We ran HSE12s on A15 V3Ga (space group Pm-3n) and found that its density of states within about 0.2 eV of the Fermi level is 1.262 states/eV per atom.